NiAs-type aluminum phosphide(10-10) surface (No. 194), 15.5 Å film | HSE12 | density of states within about 0.2 eV of the Fermi level 0.078 states/eV per atom
PtPdTe2Se2 (No. 7), neutral Pt monovacancy, 24-atom cell, from the pure elements | r²SCAN (remark: doubtful) | formation energy 0.52 eV